First-principles data

| compound | case | theory | remark | result |
|---|---|---|---|---|
| amorphous In2O3 | O atom (bonded to 3 In; 3.00 Å from the defect) at an O vacancy (charge 0; the missing O was bonded to 4 In; nearest metals In at 2.0 Å, In at 2.0 Å, In at 2.4 Å, In at 2.7 Å and In at 4.0 Å) | HSE06 on r²SCAN geometries | such values missed their lab check; a learned potential made the glass; it may ionize in a larger cell | quadrupole coupling C_Q of ¹⁷O 6.40 MHz |
| low-density a-InGaZnO4 model with ρ = 4.75 g·cm⁻³ | O atom (bonded to 3 Ga; 3.39 Å from the defect) at an O vacancy (charge 0; the missing O was bonded to 1 In, 1 Ga and 1 Zn; nearest metals In at 1.5 Å, Zn at 1.7 Å, Ga at 2.7 Å, Zn at 2.9 Å and Zn at 3.5 Å) | r²SCAN | such values missed their lab check; a learned potential made the glass; includes a lasting rearrangement of the glass | quadrupole coupling C_Q of ¹⁷O 3.16 MHz; field-gradient asymmetry η 0.10 |
| a-In–Ga–Zn–O with cation ratio In:Ga:Zn = 3:1:2 | O atom (bonded to 2 Ga and 1 Zn; to 1 In and 2 Ga without the defect; 2.98 Å from the defect) at an O vacancy holding one H (charge -1; as H on metal; the missing O was bonded to 1 In, 1 Ga and 2 Zn; nearest metals Zn at 1.9 Å, Ga at 1.9 Å, Zn at 2.4 Å, In at 3.2 Å and Ga at 3.4 Å) | LAK on r²SCAN geometries | such values missed their lab check; a learned potential made the glass; it may ionize in a larger cell; metals trap two of the electrons, and in HSE06 such forms are almost never as stable as charge +1 | quadrupole coupling C_Q of ¹⁷O 4.83 MHz |
| a-In–Ga–Zn–O with cation ratio In:Ga:Zn = 1:2:1 | O atom (bonded to 1 In, 1 Ga and 1 Zn at 1.86 to 2.12 Å), non-defective cell, melt-quench realization 4 | HSE06 on r²SCAN geometries | such values missed their lab check; a learned potential made the glass | quadrupole coupling C_Q of ¹⁷O 4.15 MHz |
| a-In–Ga–Zn–O with cation ratio In:Ga:Zn = 2:1:2 | O atom (bonded to 2 In, 1 Ga and 1 Zn; 2.53 Å from the defect) at an O vacancy (charge 0; the missing O was bonded to 2 In, 1 Ga and 1 Zn; nearest metals Zn at 1.5 Å, In at 1.9 Å, Ga at 2.5 Å, In at 2.6 Å and Zn at 3.1 Å) | HSE06 on r²SCAN geometries | such values missed their lab check; a learned potential made the glass; the sign means little, as η is near 1 | quadrupole coupling C_Q of ¹⁷O 3.55 MHz |
| In-Ga-O in the amorphous phase (In:Ga at. ratio 1:5) | O atom (bonded to 3 Ga at 1.85 to 2.06 Å), non-defective cell, melt-quench realization 2 | HSE06 on r²SCAN geometries | such values missed their lab check; a learned potential made the glass | quadrupole coupling C_Q of ¹⁷O 3.35 MHz |
| a-Ga2O3 | O atom (bonded to 3 Ga at 1.84 to 1.95 Å), non-defective cell, melt-quench realization 1 | r²SCAN | such values missed their lab check; a learned potential made the glass | quadrupole coupling C_Q of ¹⁷O 5.59 MHz; field-gradient asymmetry η 0.46 |
| In-Ga-O in the amorphous phase (In:Ga at. ratio 1:1) | O atom (bonded to 3 In and 1 Ga at 1.84 to 2.30 Å), non-defective cell, melt-quench realization 1 | HSE06 on r²SCAN geometries | such values missed their lab check; a learned potential made the glass | quadrupole coupling C_Q of ¹⁷O -3.02 MHz |
| a-In–Ga–Zn–O with cation ratio In:Ga:Zn = 4:2:3 | O atom (neighbours Ga at 1.82 Å (which has 4 O), Zn at 2.04 Å (3 O), In at 2.10 Å (5 O); 2.38 Å from the defect) at an O vacancy (charge +2; the missing O was bonded to 2 In, 1 Ga and 1 Zn; nearest metals Zn at 1.8 Å, Ga at 2.5 Å, In at 2.6 Å, In at 2.7 Å and Zn at 3.5 Å) | LAK on r²SCAN geometries | such values missed their lab check; a learned potential made the glass; the structure isn't a minimum in HSE06 | quadrupole coupling C_Q of ¹⁷O 4.13 MHz; field-gradient asymmetry η 0.19 |
| a-In–Ga–Zn–O with cation ratio In:Ga:Zn = 10:1:1 | O atom (bonded to 4 In; 3.61 Å from the defect) at an O vacancy holding one H (charge -1; as H on metal; the missing O was bonded to 4 In; nearest metals In at 1.7 Å, In at 1.9 Å, In at 2.2 Å, In at 3.1 Å and In at 3.7 Å) | LAK on r²SCAN geometries | such values missed their lab check; a learned potential made the glass; it may ionize in a larger cell; metals trap two of the electrons, and in HSE06 such forms are almost never as stable as charge +1 | quadrupole coupling C_Q of ¹⁷O -0.79 MHz |
| amorphous In-Ga-Zn oxide (In:Ga:Zn = 1:3:6) | O atom (bonded to 3 Ga; 3.11 Å from the defect) at an O vacancy (charge +2; the missing O was bonded to 1 Ga and 2 Zn; nearest metals Zn at 1.9 Å, Ga at 2.4 Å, Zn at 2.5 Å, Ga at 2.8 Å and Zn at 3.6 Å) | r²SCAN | such values missed their lab check; a learned potential made the glass | quadrupole coupling C_Q of ¹⁷O 5.29 MHz; field-gradient asymmetry η 0.52 |
| amorphous In-Zn oxide (In:Zn = 5:1) | O atom (bonded to 3 In; 2.88 Å from the defect) at an O vacancy (charge +2; the missing O was bonded to 2 In and 1 Zn; nearest metals In at 1.9 Å, Zn at 2.0 Å, In at 2.2 Å, In at 3.0 Å and In at 3.2 Å) | HSE06 on r²SCAN geometries | such values missed their lab check; a learned potential made the glass; the structure isn't a minimum in HSE06 | quadrupole coupling C_Q of ¹⁷O 5.02 MHz |
| In-Zn-O in the amorphous phase (In:Zn at. ratio 1:3) | O atom (bonded to 1 In and 3 Zn; 2.86 Å from the defect) at interstitial H (charge -1; as H on metal; nearest metals Zn at 1.6 Å, Zn at 1.7 Å, In at 2.7 Å, Zn at 2.7 Å and In at 2.8 Å) | r²SCAN | such values missed their lab check; a learned potential made the glass; usually not the lowest form at this charge | quadrupole coupling C_Q of ¹⁷O 1.46 MHz; field-gradient asymmetry η 0.21 |
| a-In–Ga–Zn–O with cation ratio In:Ga:Zn = 5:1:3 | O atom (bonded to 2 In and 2 Zn at 1.89 to 2.32 Å), non-defective cell, melt-quench realization 3 | r²SCAN | such values missed their lab check; a learned potential made the glass | quadrupole coupling C_Q of ¹⁷O 0.64 MHz; field-gradient asymmetry η 0.62 |
| In-Ga-O in the amorphous phase (In:Ga at. ratio 2:1) | O atom (bonded to 3 In and 1 Ga; to 2 In and 1 Ga without the defect; 2.80 Å from the defect) at an O vacancy holding two H (charge 0; as two H on metals; the missing O was bonded to 3 In and 1 Ga; nearest metals Ga at 1.9 Å, In at 2.2 Å, In at 2.3 Å, In at 2.5 Å and In at 3.4 Å) | r²SCAN | such values missed their lab check; a learned potential made the glass | quadrupole coupling C_Q of ¹⁷O 4.27 MHz; field-gradient asymmetry η 0.28 |
| a-In–Ga–Zn–O with cation ratio In:Ga:Zn = 2:3:1 | O atom (bonded to 1 In and 2 Ga at 1.82 to 2.18 Å), non-defective cell, melt-quench realization 1 | r²SCAN | such values missed their lab check; a learned potential made the glass | quadrupole coupling C_Q of ¹⁷O 4.65 MHz; field-gradient asymmetry η 0.56 |